Computed values

We ran rev-vdW-DF2 on Ti2VS2Se4 (space group P3m1) and found that its DOS within ~0.2 eV of EF is 0.406 states/eV per atom, its DOS spin polarization near EF is -38.74 % and its maximum site-projected spin moment is 0.685 μ_B.
We ran DFT (LDA) on Y4PtTe3 (space group Cmmm) and found that its DOS within ~0.2 eV of EF is 0.578 states/eV per atom.